First-principles data

Task: estimate the r²SCAN+rVV10, from the optical spectrum result for Ba1 Cd2 [Imma].
Answer: plasma frequency of the conduction electrons 3.04 eV

Q: What does r²SCAN, from the optical spectrum give for In1 Ni5 P1 [P4/mmm] (wavelength: 633, thickness: 10)?
A: The plasma frequency of the conduction electrons is 3.06 eV.

Q: What does PBEsol, from the optical spectrum give for Cu2 Pd2 Sn1 Zn3 [Fmmm] (wavelength: 800, thickness: 10)?
A: The plasma frequency of the conduction electrons is 7.25 eV.

Q: What does r²SCAN, from the optical spectrum give for B1 Ir2 [P63/mmc]?
A: The plasma frequency of the conduction electrons is 7.61 eV.

Task: estimate the r²SCAN, from the optical spectrum result for CuHg2Cl2 [P-4m2].
Answer: plasma frequency of the conduction electrons 2.80 eV

Task: estimate the r²SCAN, from the optical spectrum result for SrCu2Ge2 [I4/mmm].
Answer: plasma frequency of the conduction electrons 5.83 eV

Q: What does r²SCAN, from the optical spectrum give for N2 Y1 Zr1 [R-3m]?
A: The plasma frequency of the conduction electrons is 6.16 eV.

Q: What does PBEsol, from the optical spectrum give for Ba6 Pd2 Si1 [P-62m] (wavelength: 633, thickness: 10)?
A: The plasma frequency of the conduction electrons is 2.03 eV.